Calculations on Sr<sub>7</sub>Ni<sub>2</sub>Pd<sub>15</sub> (space group P-3m1, No. 164) with DFT (r2SCAN) yield a mass per unit volume of 8.29 g/cm³, an energy relative to competing phases of 29 meV atom⁻¹, a cohesive energy (E<sub>coh</sub>) of 4.03 eV atom⁻¹ and a total DOS at the Fermi energy of 0.37 per eV per atom.

With r2SCAN+rVV10, we obtain for CsPbAsSe<sub>3</sub> (space group P2<sub>1</sub>3, No. 198) a mass per unit volume of 4.87 g/cm³, an energy relative to competing phases of 50 meV atom⁻¹ and a cohesive energy (E<sub>coh</sub>) of 3.18 eV atom⁻¹.

With DFT (r2SCAN), we obtain for LiTaNb<sub>2</sub>N<sub>4</sub> (space group Pbcn, No. 60) a mass per unit volume of 8.82 g/cm³, an energy relative to competing phases of -40 meV atom⁻¹ and a cohesive energy (E<sub>coh</sub>) of 6.58 eV atom⁻¹.

With DFT (r2SCAN), we obtain for Mo<sub>2</sub>SiO<sub>6</sub> (space group P4<sub>2</sub>/mnm, No. 136) a mass per unit volume of 5.89 g/cm³, an energy relative to competing phases of 74 meV atom⁻¹, a cohesive energy (E<sub>coh</sub>) of 6.00 eV atom⁻¹ and a total DOS at the Fermi energy of 0.10 per eV per atom.

With DFT (r2SCAN), we obtain for SrZnS<sub>2</sub> (space group Pmn2<sub>1</sub>, No. 31) a mass per unit volume of 3.79 g/cm³ and a cohesive energy (E<sub>coh</sub>) of 3.95 eV atom⁻¹.

Calculations on LiInGeAs (space group R-3m, No. 166) with r2SCAN+rVV10 yield a mass per unit volume of 4.97 g/cm³, an energy relative to competing phases of 13 meV atom⁻¹, a cohesive energy (E<sub>coh</sub>) of 3.25 eV atom⁻¹ and a total DOS at the Fermi energy of 0.00 per eV per atom.

With r2SCAN+rVV10, we obtain for BiIn3Te6 (space group R3m) a mass per unit volume of 6.24 g/cm³, an energy relative to competing phases of 31 meV atom⁻¹ and a cohesive energy (E<sub>coh</sub>) of 2.90 eV atom⁻¹.

With DFT (r2SCAN), we obtain for Ba<sub>3</sub>Zn<sub>2</sub>O<sub>5</sub> (space group C2/m, No. 12) a mass per unit volume of 5.81 g/cm³, an energy relative to competing phases of 42 meV atom⁻¹ and a cohesive energy (E<sub>coh</sub>) of 4.66 eV atom⁻¹.

With DFT (PBEsol), we obtain for NiPd<sub>8</sub>B (space group C2/m, No. 12) a mass per unit volume of 11.28 g/cm³, an energy relative to competing phases of 33 meV atom⁻¹ and a total DOS at the Fermi energy of 0.80 per eV per atom.

With r2SCAN+rVV10, we obtain for SnSb<sub>2</sub>Se<sub>3</sub>S (space group R3m, No. 160) a mass per unit volume of 5.69 g/cm³, an energy relative to competing phases of 36 meV atom⁻¹ and a cohesive energy (E<sub>coh</sub>) of 3.21 eV atom⁻¹.

Calculations on Y<sub>5</sub>B (space group R-3m, No. 166) with DFT (r2SCAN) yield a mass per unit volume of 4.55 g/cm³, an energy relative to competing phases of 50 meV atom⁻¹, a cohesive energy (E<sub>coh</sub>) of 4.57 eV atom⁻¹ and a total DOS at the Fermi energy of 0.70 per eV per atom.

Calculations on V4MnNiIrSn (space group P4/nmm) with DFT (r2SCAN) yield a mass per unit volume of 9.28 g/cm³, an energy relative to competing phases of 109 meV atom⁻¹, a cohesive energy (E<sub>coh</sub>) of 4.90 eV atom⁻¹ and a total DOS at the Fermi energy of 0.51 per eV per atom.

With DFT (r2SCAN), we obtain for W2FePd (space group P4/nmm) a mass per unit volume of 14.72 g/cm³, an energy relative to competing phases of 259 meV atom⁻¹, a cohesive energy (E<sub>coh</sub>) of 5.98 eV atom⁻¹ and a total DOS at the Fermi energy of 1.01 per eV per atom.

Calculations on Mn<sub>2</sub>Co<sub>3</sub>Si (space group Cmmm, No. 65) with DFT (r2SCAN) yield a mass per unit volume of 7.81 g/cm³, an energy relative to competing phases of 58 meV atom⁻¹, a cohesive energy (E<sub>coh</sub>) of 4.55 eV atom⁻¹ and a total DOS at the Fermi energy of 0.41 per eV per atom.

With DFT (r2SCAN), we obtain for Ti<sub>4</sub>In<sub>3</sub>B<sub>2</sub> (space group Pm, No. 6) a mass per unit volume of 6.46 g/cm³, an energy relative to competing phases of 52 meV atom⁻¹ and a cohesive energy (E<sub>coh</sub>) of 4.77 eV atom⁻¹.

Calculations on Rh<sub>2</sub>TaSn (space group I4/mmm, No. 139) with DFT (r2SCAN) yield a mass per unit volume of 13.06 g/cm³, an energy relative to competing phases of 80 meV atom⁻¹, a cohesive energy (E<sub>coh</sub>) of 6.00 eV atom⁻¹ and a total DOS at the Fermi energy of 0.66 per eV per atom.

Calculations on Rb<sub>2</sub>BaI<sub>4</sub> (space group I-42d, No. 122) with DFT (r2SCAN) yield a mass per unit volume of 4.30 g/cm³, an energy relative to competing phases of 11 meV atom⁻¹ and a cohesive energy (E<sub>coh</sub>) of 3.10 eV atom⁻¹.

Calculations on Al<sub>2</sub>RhO<sub>5</sub> (space group P2<sub>1</sub>/c, No. 14) with DFT (r2SCAN) yield a mass per unit volume of 5.37 g/cm³, an energy relative to competing phases of 19 meV atom⁻¹, a cohesive energy (E<sub>coh</sub>) of 5.76 eV atom⁻¹ and a total DOS at the Fermi energy of 0.16 per eV per atom.

With DFT (r2SCAN), we obtain for LaAu<sub>2</sub>Pb<sub>2</sub> (space group P4/nmm, No. 129) a mass per unit volume of 11.78 g/cm³, a cohesive energy (E<sub>coh</sub>) of 3.76 eV atom⁻¹ and a total DOS at the Fermi energy of 0.44 per eV per atom.

As measured, YScO3 (perovskite, Pnma) has a density of 4.931 g/cm³ (from unit-cell volume). With DFT (r2SCAN), we obtain for yttrium scandate (space group P6<sub>3</sub>/mmc, No. 194) a mass per unit volume of 4.47 g/cm³ and a cohesive energy (E<sub>coh</sub>) of 7.17 eV atom⁻¹.

With r2SCAN+rVV10, we obtain for HfRu<sub>2</sub>Te<sub>6</sub> (space group Pm, No. 6) a mass per unit volume of 8.38 g/cm³, a cohesive energy (E<sub>coh</sub>) of 4.39 eV atom⁻¹ and a total DOS at the Fermi energy of 0.159 per eV per atom.

With DFT (r2SCAN), we obtain for Cu<sub>4</sub>ZnO<sub>3</sub> (space group P2<sub>1</sub>/c, No. 14) a mass per unit volume of 6.13 g/cm³, an energy relative to competing phases of 55 meV atom⁻¹ and a cohesive energy (E<sub>coh</sub>) of 3.94 eV atom⁻¹.

With DFT (r2SCAN), we obtain for ordered FeGa<sub>0.5</sub>Al<sub>0.5</sub> (space group I4/mmm, No. 139) a mass per unit volume of 6.83 g/cm³, an energy relative to competing phases of 62 meV atom⁻¹, a cohesive energy (E<sub>coh</sub>) of 4.07 eV atom⁻¹ and a total DOS at the Fermi energy of 0.23 per eV per atom.

Calculations on Ti<sub>3</sub>AlP<sub>4</sub> (space group P6<sub>3</sub>/mmc, No. 194) with r2SCAN+rVV10 yield a mass per unit volume of 3.91 g/cm³, an energy relative to competing phases of 158 meV atom⁻¹, a cohesive energy (E<sub>coh</sub>) of 5.11 eV atom⁻¹ and a total DOS at the Fermi energy of 0.44 per eV per atom.

With DFT (r2SCAN), we obtain for Ni<sub>12</sub>Ga<sub>7</sub>GeAs<sub>4</sub> (space group Pm, No. 6) a mass per unit volume of 8.14 g/cm³, an energy relative to competing phases of 39 meV atom⁻¹, a cohesive energy (E<sub>coh</sub>) of 4.12 eV atom⁻¹ and a total DOS at the Fermi energy of 0.29 per eV per atom.

With DFT (r2SCAN), we obtain for Zn2N (space group P-6m2) a mass per unit volume of 6.30 g/cm³, an energy relative to competing phases of 30 meV atom⁻¹, a cohesive energy (E<sub>coh</sub>) of 2.57 eV atom⁻¹ and a total DOS at the Fermi energy of 0.06 per eV per atom.

Calculations on HfGeAs<sub>2</sub> (space group P2<sub>1</sub>/m, No. 11) with r2SCAN+rVV10 yield a mass per unit volume of 8.91 g/cm³, an energy relative to competing phases of 121 meV atom⁻¹, a cohesive energy (E<sub>coh</sub>) of 4.75 eV atom⁻¹ and a total DOS at the Fermi energy of 0.17 per eV per atom.

Calculations on CoGa<sub>2</sub>VTe<sub>6</sub> (space group P3m1, No. 156) with r2SCAN+rVV10 yield a mass per unit volume of 6.22 g/cm³, an energy relative to competing phases of 78 meV atom⁻¹, a cohesive energy (E<sub>coh</sub>) of 3.41 eV atom⁻¹ and a total DOS at the Fermi energy of 0.24 per eV per atom.

With r2SCAN+U, we obtain for Y<sub>2</sub>Cu<sub>3</sub>O<sub>6</sub> (space group P6/mmm, No. 191) a mass per unit volume of 4.21 g/cm³ and an energy relative to competing phases of 738 meV atom⁻¹.

With r2SCAN+rVV10, we obtain for BaIn2Sb2 (space group R-3m) a mass per unit volume of 5.74 g/cm³, an energy relative to competing phases of -20 meV atom⁻¹, a cohesive energy (E<sub>coh</sub>) of 3.28 eV atom⁻¹ and a total DOS at the Fermi energy of 0.00 per eV per atom.

Calculations on RuAl<sub>2</sub>Si (space group Pmma, No. 51) with DFT (r2SCAN) yield a mass per unit volume of 5.00 g/cm³, an energy relative to competing phases of 155 meV atom⁻¹, a cohesive energy (E<sub>coh</sub>) of 4.96 eV atom⁻¹ and a total DOS at the Fermi energy of 0.31 per eV per atom.

With DFT (r2SCAN), we obtain for GaGe14As (space group F-43m) a mass per unit volume of 5.24 g/cm³, an energy relative to competing phases of 61 meV atom⁻¹, a cohesive energy (E<sub>coh</sub>) of 3.75 eV atom⁻¹ and a total DOS at the Fermi energy of 0.06 per eV per atom.